| Crystal | Space group | Case | Functional | Remark | Result |
|---|---|---|---|---|---|
| ordered Mg₀.₂₅Zn₀.₇₅O | Pmc2₁ | P at the O position (site 3 of 4), 1-in-16 replacement | mBEEF | - | largest spin moment on one atom 0.278 μB |
| NaCaCrH₆ | F4̄3m | - | r2SCAN meta-GGA | - | largest spin moment on one atom 2.913 μB |
| Gd3InO6 | R-3 | - | DFT (PBEsol) | - | largest spin moment on one atom 6.846 μB |
| OsHBr2Cl4 | C2/m | - | DFT-LDA | - | largest spin moment on one atom 0.000 μB |
| SrSc2O4 | Fd-3m | neutral Sc vacancy, 56-atom cell | r2SCAN meta-GGA | - | largest spin moment on one atom 0.210 μB |
| (001) CrBr₂ surface | P4₂/mnm | d_slab = 9.4 Å | TM | - | largest spin moment on one atom 3.820 μB |
| CrSCl | Pmmn | sheet, thickness of 2 layers | HSE12 | - | largest spin moment on one atom 2.961 μB |
| Cs₂Sb | Pnma | neutral Cs vacancy defect (11-fold site), 48-atom simulation cell | HSE06 hybrid DFT | doubtful: the result may have an error that comes from the set-up or the analysis | largest spin moment on one atom 0.154 μB |
| Cs₂Rb₂RhO₄ | Cm | - | DFT (PBEsol) | - | largest spin moment on one atom 1.530 μB; median energy of the optical transitions 5.280 eV; energy of mixing from Cs4RhO4 and Rb4RhO4 in the C2/m structure 6.352 meV/atom |
| (110) Cs₂MnCl₆ surface | Fm3̄m | d_slab = 14.3 Å | WC | - | largest spin moment on one atom 2.927 μB |
| YCoRuGe2 | I-4m2 | (100) surface, 4.0 Å film | PBEsol+SOC | doubtful | largest spin moment on one atom 0.637 μB |
| CaCu₃Sn₄O₁₂ | Im3̄ | - | DFT (PBEsol) | - | largest spin moment on one atom 0.600 μB |